Calculated properties

We ran r2SCAN+D4 on ordered AlP0.6Sb0.4 in I-4m2 and found that its formation energy per atom is -0.5 eV atom⁻¹.